{"formula": "reaction BBr3(g) + SiH2Cl2(g) → BBr2SiHCl2(g) + HBr(g)", "xc": "ωB97X-D3(BJ)", "reaction entropy at 298 K and 1 bar [J/(mol K)]": 4.2, "zero-point contribution to the reaction enthalpy [kJ/mol]": -5.7}
{"formula": "HfZrO4", "sg": "Pc, No. 7", "case": "complex of Mg at the Hf position and W at the Hf position, polar orthorhombic phase, Hf and Zr in alternate (001) planes, charge +1, spin 1/2, about C1 symmetry, nucleus: O with 1 Mg at 2.10 Å, 1 Hf at 2.28 Å and 1 Zr at 2.28 Å, with the most spin", "xc": "r2SCAN on HSE06 geometries", "remark": "in a test radical the isotropic part was over 25% off the all-electron value", "isotropic ¹⁷O hyperfine coupling a [MHz]": -97.7, "axial ¹⁷O hyperfine coupling b (A∥ = a + 2b) [MHz]": -121}
{"formula": "amorphous In2O3", "case": "H atom (neighbours In at 1.88 Å (which has 4 O), In at 1.93 Å (5 O); nearest O at 2.67 and 2.71 Å) at an O vacancy holding one H (charge +1; as H on metal; the missing O was bonded to 4 In; nearest metals In at 1.9 Å, In at 2.2 Å, In at 2.2 Å, In at 2.7 Å and In at 3.4 Å)", "xc": "HSE06 on r2SCAN geometries", "remark": "such values missed their lab check, which had only other elements; a learned potential made the glass", "quadrupole coupling C_Q of ²H [MHz]": 0.057, "field-gradient asymmetry η": 0.27}
{"formula": "wurtzite InN", "sg": "P63mc", "case": "Pd on In's site", "xc": "r2SCAN with HSE06 band edges", "remark": "an unsure finite-size correction; less sure for a partly filled d or f shell; this method missed its lab check", "transition level above valence band (+1/0) [eV]": 0.66, "transition level below conduction band (+1/0) [eV]": 0.02}
{"formula": "Si2H6 adsorbed on (112)-oriented, Si-terminated tetragonal WSi2 after prior adsorption of 14.5 F atoms/nm²", "case": "1.24 nm² surface supercell", "xc": "rev-vdW-DF2", "remark": "this method missed its lab check on clean surfaces; the surface itself rearranges; the layer rearranges into a lower form than its reference; the layer has a lower arrangement that the search missed; may include a further rebuilding of the surface", "adsorption energy (negative if bound) [eV]": -0.31, "change in adsorption energy from the clean surface (positive if weaker) [eV]": 0.08}
{"formula": "Pd2Si", "sg": "P-62m, No. 189", "case": "Fe at the Si position, lowest-energy inequivalent site, rich limits bounded by the elemental phases or spontaneous vacancy formation, competing compounds not considered", "xc": "DFT-r2SCAN", "remark": "not checked against measurements", "solution energy (Pd-rich, Fe from bulk Fe) [eV]": -0.18, "solution energy (Si-rich, Fe from bulk Fe) [eV]": 1.90}
{"formula": "reaction Al(Me-amd)Cl* → Al(Me-amd)* + Cl* on Al/Cu-terminated θ-CuAl2(101)", "case": "Me-amd: N,N'-dimethylacetamidinate", "xc": "rev-vdW-DF2", "remark": "this method puts whole depositions too far uphill", "reaction energy (each species adsorbed separately) [eV]": 0.11}
{"formula": "hydroxylated (010) surface of β-Ga2O3 with OH densities of 5.8 nm⁻² (terminal) and 5.8 nm⁻² (bridging)", "case": "Br atom (bonded to Ga of the surface; accepting 3 H bonds from O) of reacted HBr (split into Br (on Ga) and H (on O)), 0.73 nm⁻² coverage", "xc": "r2SCAN+rVV10", "remark": "other products may be lower", "bond length Br-Ga (to the surface) [Å]": 2.65, "shortest hydrogen-bond length from H to its acceptor (accepted from O) [Å]": 2.32, "height above the adsorbate-free surface's top heavy atom [Å]": 0.4}
{"formula": "clean Ge(100)-p(2×2) with buckled dimers", "case": "C atom (in C4H10Al; bonded to 2 H, C and Al; one of 2 alike) of reacted AlEt3 (split into C4H10Al (on Ge) and C2H5 (on Ge)), 0.78 nm⁻² coverage", "xc": "HSE06 ΔSCF on r2SCAN+rVV10 geometries", "remark": "its lab check passed, but had no case like this; other products may be lower", "core-level C 1s binding energy (from the vacuum level of the adsorbate-free surface, calibrated to one measured line) [eV]": 288.41}
{"formula": "RuSi", "sg": "Pm-3m, No. 221", "case": "under uniaxial tension along [210], all other stress components relaxed", "xc": "DFT-r2SCAN", "stiffness of the softest long-wavelength acoustic wave (at 5% tensile strain) [GPa]": 64.7}
{"formula": "MoBr adsorbate on Si-terminated Mo3Si(110) bearing 8.9 O atoms nm⁻²", "case": "1.35 nm² surface supercell", "xc": "rev-vdW-DF2", "remark": "the surface itself rearranges; the layer rearranges into a lower form than its reference", "net Bader charge on the adsorbate [e]": 0.11, "work function change on adsorption [eV]": 0.01, "highest harmonic wavenumber of the adsorbate [cm-1]": 299}
{"formula": "orthorhombic Sb2Se3", "case": "Ge at the Se position, Wyckoff position 4c, coordinated by 3 Sb at an average distance of 2.87 Å", "xc": "r2SCAN+rVV10 with HSE06 band edges", "transition level above valence band (+4/+2) [eV]": 0.49, "transition level below conduction band (+4/+2) [eV]": 0.92, "transition level above valence band (+2/0) [eV]": 0.59, "transition level below conduction band (+2/0) [eV]": 0.82, "transition level above valence band (0/-2) [eV]": 0.98, "transition level below conduction band (0/-2) [eV]": 0.43}